Simulation summary

Formula; Symmetry; Case; Method; Result
Li24MgZn7P4; P3m1; (02-21) surface; r2SCAN; surface energy 0.6 J/m^2
Na₂AuAs(100); Cmcm; -; r2SCAN; surface energy 0.4 J/m^2
IrInSi₃P₄; P1; -; r2SCAN; "modulus of rigidity 80 GPa; Young's modulus (Y) 195 GPa"
Ir23Ge3O3; P-1; (001) surface, slab: large; r2SCAN; "DFT-r2SCAN adsorption energy of atomic hydrogen -0.80 eV; DFT-r2SCAN OOH adsorption energy 3.96 eV; r2SCAN adsorption energy of H relative to that of OOH -4.76 eV"
A15 Zr₃Au; -; -; LAK; "calculated density 8.89 g/cc; density of states at the Fermi energy 0.98 per eV per atom"
ZnMnO3; R-3; -; r2SCAN; incompressibility 195 GPa
Ba₃Sb₂O₈; R3̄m; -; r2SCAN; "calculated density 5.70 g/cc; E_hull (compound itself excluded from the hull) 60 meV/atom; cohesion energy 4.94 eV per atom"
NaLuPt₆Au₂B₂(0001); P6/mmm; slab: large; r2SCAN; "DFT-r2SCAN adsorption energy of atomic hydrogen -0.47 eV; DFT-r2SCAN adsorption energy of atomic sulfur -1.33 eV; r²SCAN adsorption energy difference ΔE_H* − ΔE_S* 0.87 eV"